Within r2SCAN meta-GGA, PtCoNiAl (P4mm, tetragonal) (remark: doubtful: it includes the strain energy of another functional's geometry) is found to have an E_f of -0.32 eV/atom.
ZrSi5C6 (R3, rhombohedral) was studied in PET-OMAD-S (machine-learned potential), where its E_f equals -0.14 eV/atom.
Within LAK, PbCaZr2O6 (P4/mmm, tetragonal) is found to have an E_f of -3.13 eV/atom.
Within r²SCAN+D4, BiSb3Te6 (C2/m, monoclinic) (remark: doubtful: it includes the strain energy of another functional's geometry) is found to have an E_f of -0.16 eV/atom.
fluorite-type SnO2 (Fm-3m) was studied in DFT (PBE), where its E_f equals -1.24 eV/atom. When SnO2 (rutile, P42/mnm) is measured, the formation enthalpy is -138.8 kcal/mol.
PbCdTe2 (Cm, monoclinic) was studied in DFT (PBEsol), where its E_f equals -0.31 eV/atom.
Within r2SCAN meta-GGA, ZrMoN2 (P-6m2, hexagonal) is found to have an E_f of -1.08 eV/atom.
Ge2BiGa3Se8 (C222) was studied in PET-OMAD-S (machine-learned potential), where its E_f equals -0.25 eV/atom.